| Crystal | System | Functional | Remark | Outward kinetic energy left to the O once it has escaped (estimated after a recoil of 11.1 eV) [eV] | Outward kinetic energy left to the O once it has escaped (estimated after a recoil of 13.55 eV) [eV] |
|---|---|---|---|---|---|
| initially bare cubic TaN(100), then modified (added O: 7.8 per nm²) | recoil ejection of O from the surface, kick along the outward normal to the O atom, which has 2 O-Ta bonds to the surface and is outermost, 0.77 nm² cell at 0 K | r2SCAN molecular dynamics | not checked against measurements; r2SCAN probably overstates the slab's magnetism | 0.69 | 3.60 |